breaking of the germanium-germanium bond in Ge(GeH₃)(OH)₂-GeH₃ (a molecular model of germanium) by the OH⁻ ion in water, etchant 1 mol dm⁻³, 1 additional explicit solvent water, associative mechanism
functional: LC-ωPBE-D3(BJ)/SMD//B3LYP-D4
remark: this method missed its lab check; the change with temperature is unreliable; with so few waters the barrier may be far off; ωB97M-V's barriers for Ge and SiGe are far above those from measured etch rates
log10 of the Eyring rate constant per bond (s⁻¹) at 80 °C and 1 M etchant: 3.1

monoclinic HfO₂ in P2₁/c, complex of a substitutional strontium impurity at the hafnium site and a substitutional tantalum impurity at the hafnium site (Sr_Hf–Ta_Hf), minimum-energy configuration at every charge state
functional: HSE06
remark: not checked against measurements
P_min (q = -1, EF at VBM), lowest principal value of the elastic dipole tensor Pij (P > 0 for expansion): 7.9 eV
intermediate principal value of the elastic dipole tensor (positive = expansive) for charge state -1, Fermi level at the VBM: 12.7 eV
largest principal value of the elastic dipole tensor in charge state -1 with the Fermi level at the VBM (positive for lattice expansion): 19.0 eV

(101) surface of α-cristobalite SiO₂ with 4.9 Q³ silanols/nm², band of the C-C stretch of CH3 bonded to C (mixed with the rock of CH3 bonded to C; the higher in wavenumber of 2 such; 2 modes per cell) at the reacting site after the step O-H* + Hf(OEt)4 → O-Hf(OEt)3* + EtOH, lateral cell size 1.6 nm²
functional: r2SCAN+rVV10
remark: the product may have lower forms
d_avg of the bonds involved in the stretching mode: 1.516 angstrom
Cartesian IFC between the bonded atoms in the bond direction: 19.0 eV/Å²
participation of the named motion in the band: 38 %

TiSi₂ in Cmcm, substitutional silver impurity at the silicon site (Ag_Si), energetically preferred site among the inequivalent ones
functional: optB86b-vdW on r2SCAN geometries
remark: not checked against measurements
Ag impurity formation energy, referenced to bulk Ag and bulk Si: 0.79 eV

beta-Ga₂O₃ in C2/m, substitutional cobalt impurity at the gallium site (Co_Ga), gallium site having 6 oxygen neighbours, mean distance 2.00 Å, excess of spin-up over spin-down worth 2 μB at charge 0 and 3 μB at charge -1, charge 0 relaxed to a metastable form
functional: DD-r2SCAN
remark: a lower electronic state was found
offset ΔQ of the potential energy curve minima for charge states 0 and -1: 1.86 amu^½ Å
largest atom displacement on changing charge state, 0/-1: 0.17 angstrom

(0001) surface of β-Si₃N₄ bearing 6.0 NH₂ and 6.0 NH per square nanometer, band of the N-H stretch of hydrogen-bonded NH2 bonded to Si (one mode per cell) at the reacting site before the step N-HfCl(NH2)2* + NH3 → N-Hf(NH2)3* + HCl (earlier: HfCl4 binds at N-H and loses Cl as HCl, then NH3 replaces the grafted group's Cl with NH2, releasing HCl (twice)), lateral cell size 1.5 nm²
functional: r2SCAN+rVV10
remark: such values missed their lab check in r2SCAN+rVV10
vibrational frequency in the harmonic approximation: 3281 cm^-1
harmonic freq. (deuterated, H → D): 2391 cm^-1

aqueous peroxyacetic-acid/HF oxidation of the Si-Ge bond in SiH₃-GeH₃ (a SiGe cluster model), one-step oxidation mechanism, with 3 additional explicit waters, etchant as a preformed complex at 1 M
functional: ωB97M-V/SMD//B3LYP-D4
remark: this method missed its lab check; the change with temperature is unreliable; ωB97M-V's barriers for Ge and SiGe are far above those from measured etch rates
effective activation Gibbs energy at 80 °C (maximum rise above the lowest preceding minimum, reactants included): 127.9 kJ/mol
log10(k_Eyring/s⁻¹) per bond at 80 °C with 1 mol/L pre-associated etchant: -6.0

dissociation of adsorbed Ta(CH₃)₃Cl₂ into adsorbed Ta(CH₂)(CH₃)₂Cl₂ and adsorbed H on the Al-terminated (110) surface of Al₃Ta precovered with 17.2 H per nm², simulation cell of 1.4 nm² in the surface plane
functional: harmonic transition-state theory on r2SCAN+rVV10//rev-vdW-DF2
remark: the same calculation in rev-vdW-DF2 missed its lab check on clean surfaces' barriers; the surface itself rearranges; the layer rearranges into a higher form than its reference, and a lower one may exist; the search may have missed a lower arrangement of the layer; may include a further rebuilding of the surface; a lower path may have been missed; may be too fast, as any rise to the separated fragments isn't counted
log10(k1/s⁻¹), forward step, T = 200 °C: -5.6
log10(k1/s⁻¹), forward step, T = 300 °C: -2.6
log10(k1/s⁻¹), forward step, T = 400 °C: -0.5
decadic logarithm of the reactive sticking coefficient at 300 °C in the absence of blocking by the layer: -13.7